At the r2SCAN level, S2Sr (space group #140) shows an average effective mass of the heavier carrier of 0.57 m₀. According to r2SCAN, NaSr2SbO (space group P4/mmm) has an average effective mass of the heavier carrier of 0.22 m₀.